With rev-vdW-DF2, we obtain for the band of the rock of CH3 bonded to Si (the highest in wavenumber of 4 such; 3 modes per cell) at the reacting site after the step N-H* + SiMe3(NMe2) → N-SiMe3* + HNMe2 on amorphous Si3N4 with 4.3 NH2 and 4.3 NH per nm² (1.2 nm² cell) (remark: not checked against measurements; one small patch, and a learned potential made the glass; the product may have lower forms) an IR intensity per cell with the field normal to the surface of 69 km/mol.

With GGA-PBEsol, we obtain for the band of the Hf-O stretch of OH bonded to Hf (one mode per cell) at the reacting site after the step O-Hf(C5H5)(NMe2)(OH)* + H2O → O-Hf(C5H5)(OH)2* + HNMe2 (earlier: HfCp(NMe2)3 binds at O-H and loses NMe2 as HNMe2, then H2O replaces the grafted group's NMe2 with OH, releasing HNMe2) on α-cristobalite SiO₂(101) with a single-silanol density of 4.9 nm⁻² (simulation cell of 1.6 nm²) (remark: not checked against measurements; the product may have lower forms; less sure, as it couples to atoms that were held; rough, from few k-points) an integrated IR absorption intensity per cell, summed over both in-plane polarisations of 99 km/mol.

Calculations on the band of the Hf-O stretch of O bonded to Hf and three Mg (mixed with the Mg-O stretch of O bonded to Hf and three Mg; one mode per cell) at the reacting site after the step O-H* + Hf(NMe2)4 → O-Hf(NMe2)3* + HNMe2 on MgO(111) bearing 13.1 bridging OH per nm² (simulation cell of 0.9 nm²) with GGA-PBEsol (remark: not checked against measurements; the product may have lower forms; rough, from few k-points) yield an integrated IR absorption intensity per cell, summed over both in-plane polarisations of 81 km/mol.

With rev-vdW-DF2, we obtain for the band of the rock of CH3 bonded to Si (the 3rd highest in wavenumber of 3 such; one mode per cell) at the reacting site after the step N-H* + SiMe3(NMe2) → N-SiMe3* + HNMe2 on aminated monoclinic HfO2(001), with 3.8 bridging NH2 and 3.8 bridging OH per nm² (1.1 nm² cell) (remark: not checked against measurements; the product may have lower forms) an IR intensity per cell with the field normal to the surface of 0.0 km/mol.

Calculations on the band of the bend of OH bonded to Ga and In (mixed with the Si-O stretch of O bonded to Ga and Si; one mode per cell) at the reacting site after the step O-H* + O-SiH3* → (O)2SiH2* + H2 (earlier: SiH3(NiPr2) binds at O-H and loses NiPr2 as HNiPr2) on amorphous InGaZnO₄ with a surface OH density of 6.9 nm⁻² (simulation cell of 1.2 nm²) with GGA-PBEsol (remark: not checked against measurements; one small patch, and a learned potential made the glass; the product may have lower forms) yield an IR intensity per cell with the field normal to the surface of 25 km/mol.

Calculations on the band of the Ru-O stretch of O bonded to C and three Ru (2 modes per cell) at the reacting site after the step MeOH → OMe* + H* (MeOH dissociates at a bond to H) on Ru(0001) with a (2×2) O adlayer at quarter-monolayer coverage in hcp hollows (simulation cell of 1.0 nm²) with rev-vdW-DF2 (remark: not checked against measurements; the product may have lower forms) yield an IR intensity per cell with the field normal to the surface of 1.0 km/mol.

With GGA-PBEsol, we obtain for the band of the bend of CH bonded to two C and Ru (mixed with the C-C stretch of CH bonded to two C and Ru; wag of CH2 bonded to two C; the highest in wavenumber of 5 such; one mode per cell) at the reacting site after the step Si-H* + Ru(EtCp)(dmpd) → Si-Ru(EtCp)* + Hdmpd (dmpd = 2,4-dimethylpentadienyl) on H-saturated Si(100)-2×1 (two H per dimer, one on each Si) (simulation cell of 1.2 nm²) (remark: not checked against measurements; the product may have lower forms) an IR intensity per cell with the field normal to the surface of 6.4 km/mol.

With rev-vdW-DF2, we obtain for the band of the rock of CH3 bonded to N (the 2nd highest in wavenumber of 4 such; one mode per cell) at the reacting site after the step SiMe3(NMe2) → SiMe3* + NMe2* on Cu(110) with no preadsorbed species (simulation cell of 1.1 nm²) (remark: not checked against measurements; the product may have lower forms) an IR intensity per cell with the field normal to the surface of 0.0 km/mol.

With r2SCAN+rVV10, we obtain for the band of the Al-O stretch of OH bonded to Al and Hf (one mode per cell) at the reacting site after the step O-H* + HfCl4 → O-HfCl3* + HCl on (101̄0) surface of AlN with one OH group bonded to each outermost aluminum and one hydrogen atom to each outermost nitrogen (simulation cell of 0.9 nm²) (remark: not checked against measurements; the product may have lower forms) an IR intensity per cell with the field normal to the surface of 41 km/mol.

Calculations on the band of the symmetric Mo-O stretch of O bonded to Mo and Ti (one mode per cell) at the reacting site after the step MoO2Cl* → MoO2* + Cl* (earlier: MoO2Cl2 dissociates at its bond to Cl) on bare anatase-TiO₂(101) (simulation cell of 1.2 nm²) with rev-vdW-DF2 (remark: not checked against measurements; the product may have lower forms) yield an IR intensity per cell with the field normal to the surface of 76 km/mol.

Calculations on the band of the symmetric C-H stretch of CH3 bonded to N (8 modes per cell) at the reacting site after the step Hf(NMe2)4 → Hf(NMe2)3* + NMe2* on bare GaN(101̄0) surface (simulation cell of 1.0 nm²) with GGA-PBEsol (remark: not checked against measurements; the product may have lower forms; rough, from few k-points) yield an integrated IR absorption intensity per cell, summed over both in-plane polarisations of 250 km/mol.

With GGA-PBEsol, we obtain for the band of the bend of GeH bonded to two Ge (the lower in wavenumber of 2 such; one mode per cell) at the reacting site after the step GeH3* → GeH* + H2(g) (at two bonded surface atoms (Ge-GeH3 and Ge-H)) on otherwise hydrogen-covered germanium (110) face (simulation cell of 1.4 nm²) (remark: not checked against measurements; the product may have lower forms) an IR intensity per cell with the field normal to the surface of 0.1 km/mol.

Calculations on the band of the bend of SH bonded to Si and Zn (the lower in wavenumber of 2 such; one mode per cell) at the reacting site after the step S-H* + SiMe3(NMe2) → S-SiMe3* + HNMe2 on zincblende ZnS(110) surface with one H₂S adsorbed per surface Zn atom and 1/3 of the molecules dissociated to SH + H (simulation cell of 1.2 nm²) with r2SCAN+rVV10 (remark: not checked against measurements; the product may have lower forms) yield an IR intensity per cell with the field normal to the surface of 0.3 km/mol.

Calculations on the band of the O-H stretch of weakly hydrogen-bonded OH bonded to two Al (the higher in wavenumber of 2 such; one mode per cell) at the reacting site before the step O-H* + O-SiMe2(NMe2)* → (O)2SiMe2* + HNMe2 (earlier: SiMe2(NMe2)2 binds at O-H and loses NMe2 as HNMe2) on hydroxylated (0001) surface of α-Al₂O₃ at a bridging OH coverage of 15.3 nm⁻² (simulation cell of 1.4 nm²) with GGA-PBEsol (remark: not checked against measurements) yield an IR intensity per cell with the field normal to the surface of 42 km/mol.

With rev-vdW-DF2, we obtain for the band of the antisymmetric C-H stretch of CH3 bonded to Al and Ir (the higher in wavenumber of 2 such; one mode per cell) at the reacting site before the step Cl* + AlMe2* → AlMe2Cl (earlier: AlMe2Cl monomer dissociates at its bond to Cl) on Ir(111) with no preadsorbed species (simulation cell of 1.0 nm²) (remark: not checked against measurements) an IR intensity per cell with the field normal to the surface of 0.0 km/mol.

With rev-vdW-DF2, we obtain for the band of the scissor of CH2 bonded to C and Ru (mixed with the C-C stretch of CH2 bonded to C and Ru; 2 modes per cell) at the reacting site after the step Ru(dmbd)(CO)3 → Ru(dmbd)(CO)2* + CO* (dmbd = 2,3-dimethylbutadiene) on Al(111) with no preadsorbed species (simulation cell of 1.1 nm²) (remark: not checked against measurements; the product may have lower forms) an IR intensity per cell with the field normal to the surface of 0.6 km/mol.